We ran SevenNet-0 (machine-learned potential) on the As_Te defect in Cd7S3Se2Te2 in Imm2 (1 in 4) and found that its substitutional energy is 1.1 eV.